{"formula": "Co-doped Σ11 (113)[1-10] symmetric tilt grain boundary in fcc Rh", "case": "substituting on the most compressed Rh site, one solute atom per 0.84 nm²", "xc": "r2SCAN", "remark": "this method missed its lab check", "energy change on moving the solute from a substitutional site in bulk Rh to the segregation site [eV]": -0.04}
{"formula": "Ru at the Rh/SiO₂ coincidence phase boundary, (111) plane of Rh against the O-terminated (0001) plane of α-quartz SiO₂", "case": "substituting on the most compressed Rh site, one solute atom per 0.81 nm², matched at 13:4 surface cells, rotated by 13.9°, SiO2 strained by -1.5% and -1.5%", "xc": "r2SCAN", "remark": "not checked against measurements; an idealized interface, with no sites tried inside the SiO2", "energy change on moving the solute from a substitutional site in bulk Rh to the segregation site [eV]": -0.17}
{"formula": "F segregated to the coincidence interface between Rh(111) and N-terminated wurtzite AlN(000-1)", "case": "most stable interstitial site, one solute atom per 0.75 nm², matched at 4:3 surface cells, rotated by 30°, AlN strained by -0.1% and -0.1%", "xc": "r2SCAN", "remark": "not checked against measurements; an idealized interface, with no sites tried inside the AlN", "energy change on moving the solute from a substitutional site in bulk Rh to the segregation site [eV]": -0.12}
{"formula": "Cl at the Rh(111)/TiN(111) coincidence interface with N-terminated TiN", "case": "substituting on the most compressed Rh site, one solute atom per 1.00 nm², matched at 16:13 surface cells, rotated by 13.9°, TiN strained by -0.4% and -0.4%", "xc": "r2SCAN", "remark": "not checked against measurements; an idealized interface, with no sites tried inside the TiN", "energy change on moving the solute from a substitutional site in bulk Rh to the segregation site [eV]": -1.27}
{"formula": "S at the Rh/β-Si₃N₄ coincidence phase boundary, (111) plane of Rh against (0001) plane of β-Si₃N₄", "case": "substituting on the most open Rh site, one solute atom per 1.56 nm², matched at 25:3 surface cells, rotated by 30°, Si3N4 strained by 2% and 2%", "xc": "r2SCAN", "remark": "not checked against measurements; an idealized interface, with no sites tried inside the Si3N4", "energy change on moving the solute from a substitutional site in bulk Rh to the segregation site [eV]": -1.44}
{"formula": "F at the coincidence interface of Rh(111) with bcc Ta(110)", "case": "one solute atom per 0.75 nm², matched at 6:5 surface cells, rotated by 19.5°, Ta strained by -0.4% and -2.4%", "xc": "PBEsol", "remark": "not checked against measurements; an idealized interface, with no sites tried inside the Ta", "solute segregation energy to the lowest-energy site from a substitutional site in bulk Rh (negative if bound) [eV]": -2.53}
{"formula": "Co at the Rh(111)/3C-SiC(111) coincidence interface with Si-terminated SiC", "case": "substituting on the most compressed Rh site, one solute atom per 0.75 nm², matched at 4:3 surface cells, rotated by 30°, SiC strained by 0.7% and 0.7%", "xc": "r2SCAN", "remark": "not checked against measurements; an idealized interface, with no sites tried inside the SiC", "energy change on moving the solute from a substitutional site in bulk Rh to the segregation site [eV]": -0.07}
{"formula": "Ta at the coincidence interface of Rh(111) with Al-terminated α-Al2O3(0001)", "case": "one solute atom per 0.75 nm², matched at 3:1 surface cells, rotated by 30°, Al2O3 strained by -2.2% and -2.2%", "xc": "RPBE", "remark": "not checked against measurements; an idealized interface, with no sites tried inside the Al2O3; the cell's two interfaces act on each other across the thin layer", "solute segregation energy to the lowest-energy site from a substitutional site in bulk Rh (negative if bound) [eV]": -0.35}
{"formula": "solute P at the coherent Rh(111)/Ru(0001) heterointerface", "case": "one solute atom per 0.75 nm², matched at 1:1 surface cells, rotated by 0°, Ru strained by -0.6% and -0.6%", "xc": "PBEsol", "remark": "not checked against measurements; an idealized interface, with no sites tried inside the Ru", "solute segregation energy to the lowest-energy site from a substitutional site in bulk Rh (negative if bound) [eV]": -0.02}